According to r2SCAN+rVV10//rev-vdW-DF2, CO2 adsorbed on Ru(10-15) precovered with 14.8 O per nm² (1.35 nm² cell) (remark: the same calculation in rev-vdW-DF2 missed its lab check on clean surfaces; the search may have missed a lower arrangement of the layer; it binds differently on the clean surface) has an adsorption energy difference from the bare surface (positive if weaker) of 1.03 eV.
According to optB88-vdW//rev-vdW-DF2, Mo(CH2CHCH2)Cp(CO)2 adsorbed on Mo(110) precovered with 9.1 O per nm² (simulation cell of 1.75 nm² in the surface plane) (remark: the same calculation in rev-vdW-DF2 missed its lab check on clean surfaces; it may split as it lands) has an adsorption energy difference from the bare surface (positive if weaker) of 1.85 eV.